Simulation summary

| Crystal | System | Theory | Remark | C_Q (e²qQ/h) of ¹¹⁵In [MHz] |
|---|---|---|---|---|
| a-InGaO (In:Ga = 3:1) | In atom (bonded to 6 O at 2.11 to 2.25 Å), quenched structure 6, no defects | r2SCAN with semicore states | such values missed their lab check, which had only other elements; a learned potential made the glass | 153 |